Calculated properties

When a neutral O vacancy in Ca2LaFeO6 (R-3) (40-atom cell) is calculated with r2SCAN (remark: not the ground state), the largest spin moment on one atom is 3.138 μB.

When CrSeBr (P3m1) is calculated with r2SCAN+rVV10, the largest spin moment on one atom is 3.073 μB.

When Rb4K2Fe2O5 (Cm) is calculated with PBEsol+U, the largest spin moment on one atom is 3.556 μB.

We ran r2SCAN+rVV10 on the (0 1 0) surface of FeBi$_{2}$SnO$_{6}$ (P2$_{1}$/c) (slab thickness = 12.0 Å) and found that its largest spin moment on one atom is 3.484 μB.

When a (001) thin film of NiGaO$_{3}$ (thickness ≈ 9 Å, indexed as {0001} in the underlying hexagonal cell, Al substituted for the outermost Ga) is calculated with SCAN+rVV10, the largest spin moment on one atom is 1.574 μB.

We ran AM05+U on K$_{3}$DyV$_{2}$O$_{8}$ (P$\bar{3}$m1) (remark: not the ground state) and found that its largest spin moment on one atom is 4.939 μB.

We ran HSE06 on LuCu$_{2}$O$_{4}$ (I4$_{1}$/a) and found that its largest spin moment on one atom is 0.457 μB.

When the (0 0 1) surface of V$_{4}$CuTe$_{8}$ (F$\bar{4}$3m) (slab thickness = 16.1 Å) is calculated with HSE06, the largest spin moment on one atom is 2.144 μB.

We ran PBEsol+SOC on niobium on the silicon site (site 2 of 4) in SiO$_{2}$ (P1) (Nb doping level: 25%) (remark: doubtful: differences from other cells or methods may come from unequal k-meshes, smearings or other settings) and found that its largest spin moment on one atom is 0.643 μB.

When a (100) film of BaTiNiAs2 (about 12 Å thick, with Ta for the outermost Ti) is calculated with HISS (remark: doubtful: the run may have ended in a false, metastable or unconverged electronic or spin state), the largest spin moment on one atom is 0.619 μB.

When Na2Li2RuO4 (C2/m) is calculated with LDA (remark: not the ground state), the largest spin moment on one atom is 1.366 μB.

We ran r2SCAN+rVV10 on V$_{2}$Ti$_{2}$O$_{7}$ (P$\bar{1}$) and found that its largest spin moment on one atom is 1.516 μB.

We ran PBEsol on Tl2MnSnCl6 (R-3) (remark: not the ground state) and found that its largest spin moment on one atom is 4.367 μB.

We ran r2SCAN+rVV10 on NaFeGe$_{2}$O$_{6}$ pyroxene (remark: not the ground state) and found that its largest spin moment on one atom is 4.045 μB. Experiment gives it an ordered moment of 2.55 μB (monoclinic pyroxene, for Fe, 1.6 K, incommensurate helical model, not yet saturated, neutron powder diffraction).

We ran PBEsol+SOC on the (001) surface of MgV4S8 (F-43m) (4.9 Å film) and found that its largest spin moment on one atom is 1.411 μB and its largest orbital moment on one atom, in size is 0.013 μB.

When the (101) surface of FeIn2S4 (I-42m) (4.9 Å film) is calculated with r2SCAN, the largest spin moment on one atom is 3.307 μB.

We ran r2SCAN on a neutral tantalum antisite on the sodium site in NaSr$_{3}$TaO$_{6}$ (R$\bar{3}$c) (supercell of 44 atoms) (remark: doubtful) and found that its largest spin moment on one atom is 0.799 μB.

We ran MS-B86bl on a (010) thin film of Cr$_{2}$O$_{3}$ (roughly 8 Å in thickness, outermost Cr sites occupied by Al) and found that its largest spin moment on one atom is 2.843 μB.

When U$_{3}$ReO$_{12}$ (Im$\bar{3}$m) is calculated with GAM, the largest spin moment on one atom is 0.412 μB.

We ran HSE06 on NdY3S6 (P21/m) and found that its largest spin moment on one atom is 2.997 μB.

We ran HSEsol on the (1 0 0) surface of perovskite NaCoF$_{3}$ (slab thickness = 8.4 Å) (remark: not the ground state) and found that its largest spin moment on one atom is 2.735 μB.

We ran LDA on NdSF (P4/nmm) and found that its largest spin moment on one atom is 3.060 μB.

We ran HSE06 on the (1 1 0) surface of Co$_{4}$Pt$_{4}$Ni (I4/mmm) (slab thickness = 11.2 Å) (remark: doubtful: the cells may be in different spin or electronic states, so their differences needn't come from the stated change) and found that its largest spin moment on one atom is 2.485 μB.

When a neutral Br vacancy (next to 2 Ge and 1 Pb) in a sheet of PbGe2Br6 (27-atom cell) is calculated with r2SCAN, the largest spin moment on one atom is 0.280 μB.

When HfZr$_{2}$VTe$_{8}$ (P2/m) is calculated with HSE06+D3(BJ), the largest spin moment on one atom is 2.022 μB.

When Ruddlesden-Popper SrSm$_{2}$Al$_{2}$O$_{7}$ is calculated with PBEsol+SOC, the largest spin moment on one atom is 4.970 μB and the largest orbital moment on one atom, in size is 1.801 μB.

When the (0 1 0) surface of VGaO$_{3}$ (Cmcm) (slab thickness = 18.1 Å) is calculated with r2SCAN (remark: not the ground state), the largest spin moment on one atom is 1.723 μB.

When Ba2CaMnO6 (Fm-3m) is calculated with HSE06, the largest spin moment on one atom is 2.442 μB.

We ran r2SCAN on hafnium on the copper site in triclinic CuWO$_{4}$ (1 of 4 replaced) (remark: not the ground state) and found that its largest spin moment on one atom is 0.359 μB.

When bromine on the oxygen site (3-fold site) in M-YTaO$_{4}$ (1 of 16 replaced) is calculated with DD-PBE0 (remark: doubtful: differences from other cells or methods may come from unequal k-meshes, smearings or other settings), the largest spin moment on one atom is 0.295 μB.

We ran PBEsol+U on MgVO$_{3}$ (Cmcm) and found that its largest spin moment on one atom is 1.047 μB.

When GdInO3 (P63cm) is calculated with PBEsol, the largest spin moment on one atom is 6.869 μB.